Computed values

| compound | space group | case | functional | result |
|---|---|---|---|---|
| Nb2Zn2Co2O9 | P-3c1 | - | PBE+U | magnetic moment per atom 0.4 μ_B/atom |
| TaBiPb2O6 | Amm2 | -2.25% biaxial strain in the (001) plane | HSE06@PBE | calculated bandgap energy 2.1 eV |
| Zn2HgCdS4 | P1 | P1 order with 58% unlike pairs | PET-OMat-S (machine-learned potential) | shear sound speed (polycrystalline) 2.149 km/s; Debye temperature Θ_D from the average sound velocity 251.4 K |
| GeSi11 | Pmm2 | +3% uniaxial strain along [010], other dimensions held | DFT (LDA) | calculated minimum direct energy gap 0.231 eV |
| Nb3TaN4 | R-3m | - | DFT (PBE) | density of states N(E) averaged over approximately E_F ± 0.2 eV 0.458 states/eV per atom |
| HfZrSe4 | P-3m1 | +1% biaxial strain in the (0001) plane | PBE+D3(BJ) | lowest zone-center optical phonon frequency (negative if imaginary) 26.15 1/cm |
| FeZnO2 | P4/mmm | - | PW91 | magnetic moment per atom 1.0 μ_B/atom |
| InScN2 | R-3m | - | DFT (PBE) | elastic stiffness coefficient c13 88.81 GPa; elastic stiffness coefficient c33 339.5 GPa; elastic stiffness coefficient c44 76.82 GPa |